DFT results

| Compound | Space group | Case | Theory | Remark | Result |
|---|---|---|---|---|---|
| Sc₄CSn₂ | I4/mmm | substitutional N impurity at the C site, on 1 of 5 sublattice sites | HSE06 | - | calculated electronic gap between occupied and empty levels 0.000 eV |
| Bi₂RuSc₆ | P6̄2m | neutral Ru on the Bi site, supercell of 27 atoms | LDA | - | N(E) within ~0.4 eV of E_F 1.051 states/eV per atom |
| Al₂MoNb₃C₂ | P3m1 | (112̄0) surface plane, t_film = 6.1 Å | PBEsol | - | calculated energy gap 0.00 eV |
| Sn₂Ca | R3̄m | - | SevenNet-0 (machine-learned potential) | without LO-TO splitting | maximum zone-center phonon frequency (no LO-TO splitting) 140 cm-1 |
| HfZnN₂ | P3m1 | substitutional C impurity at the N site (6-fold site), on 1 of 18 sublattice sites | HSE06 | - | calculated largest eigenvalue gap in the neighborhood of the Fermi level 2.547 eV; calculated electronic gap between occupied and empty levels 0.226 eV; net magnetic moment of the simulation cell (spin only) 1 μB; maximum local spin moment 0.276 μB |
| Cu₃Li | R3̄m | - | AM05 | - | calculated energy gap 0.00 eV |
| ordered In₀.₅Ga₀.₅S₀.₂₅Se₀.₇₅ | P3m1 | neutral native S interstitial, supercell of 48 atoms | HISS | - | calculated largest eigenvalue gap in the neighborhood of the Fermi level 1.924 eV; calculated electronic gap between occupied and empty levels 1.924 eV |
| Zr2CuAuIn2 | P-4m2 | - | MACE-MPA-0 (machine-learned potential) | - | cell volume per atom 21.9 Å³/atom |
| Al₂InAs₂Sb | I4̄m2 | substitutional Si impurity at the As site, on 1 of 10 sublattice sites | OFR2 | - | calculated largest eigenvalue gap in the neighborhood of the Fermi level 0.869 eV; calculated electronic gap between occupied and empty levels 0.000 eV |
| cubic rubidium magnesium chloride | - | substitutional Cu impurity at the Mg site, on 1 of 7 sublattice sites | r2SCAN | - | net magnetic moment of the simulation cell (spin only) 1 μB; maximum local spin moment 0.592 μB |
| PtHf₆Te₂ | P31m | - | LDA | - | N(E) within ~0.4 eV of E_F 0.612 states/eV per atom |
| InSb3S6 | P21/m | - | r²SCAN+D3(BJ) | doubtful: it includes the strain energy of another functional's geometry | ΔH_f -0.37 eV per atom |
| Al₄Co₃ | R3̄m | (101̄1) surface plane, t_film = 3.4 Å | HSE06 | - | N(E) within ~0.2 eV of E_F 0.280 states/eV per atom; spin polarization near the Fermi level 40.45 %; maximum local spin moment 1.696 μB |
| Ga₄In₃Sb₇ | P1 | neutral vacant Sb site (site 7 of 7), supercell size: 28 atoms, reference: pure elements | r2SCAN | doubtful: it includes the strain energy of another functional's geometry | formation energy 2.77 eV |
| Sn₃AgPd₅ | P6₃/mcm | (112̄0) surface plane, t_film = 7.9 Å | HSE12s | - | work function 4.51 eV |
| HBiSe₂O₆ | Cmc2₁ | - | HSE06+D3(BJ) | - | calculated largest eigenvalue gap in the neighborhood of the Fermi level 4.858 eV; calculated electronic gap between occupied and empty levels 4.858 eV |
| AlRuCrHf | F4̄3m | substitutional Ti impurity at the Cr site, on 1 of 8 sublattice sites | HSE06 | - | calculated largest eigenvalue gap in the neighborhood of the Fermi level 0.273 eV; calculated electronic gap between occupied and empty levels 0.273 eV; net magnetic moment of the simulation cell (spin only) 22 μB; maximum local spin moment 3.464 μB |
| AuCo₂Hf₅ | I4/mcm | substitutional Ga impurity at the Au site, on 1 of 4 sublattice sites | HSE06 | - | substitution energy E_sub 0.25 eV |
| ordered Hg₀.₆Zn₀.₄Se₀.₄Te₀.₆ | Cm | neutral vacant Te site (site 3 of 3), supercell size: 30 atoms, reference: pure elements | vdW-DF-cx | doubtful: it includes the strain energy of another functional's geometry | formation energy 1.75 eV |
| Rb2NbO3F | I4mm | (100) surface, 4.0 Å film | LDA | - | calculated energy gap 3.82 eV |
| Sr2SeI2 | C2/m | - | rev-vdW-DF2 | - | cell volume per atom 38.5 Å³/atom |
| L12 Ni3Fe | Pm-3m | Ca substituting for Fe, 1 in 8 | MACE-MPA-0 (machine-learned potential) | - | substitution energy E_sub 1.60 eV |
| ZnGeN₂ (zinc germanium nitride) | R3m | neutral Ge on the Zn site, supercell size: 28 atoms, reference: pure elements | optB88-vdW | doubtful: it includes the strain energy of another functional's geometry | formation energy 1.26 eV |
| InLaO | P4/nmm | (100) surface plane, t_film = 8.1 Å | HISS+SOC | - | calculated energy gap 0.00 eV |